{"formula": "H-covered 3C-SiC(001)-2×1", "case": "reaction SiH4(g) + H* → SiH3* + H2(g) (exchange with a surface group; the molecule's Si atom gives one of its own H atoms to the leaving group, and takes the surface's) at a surface Si atom, 1.52 nm² cell", "xc": "r2SCAN+rVV10", "Si-Si bond length of the newly formed bond in the product [Å]": 2.34, "new Si-H bond length in the product [Å]": 1.49}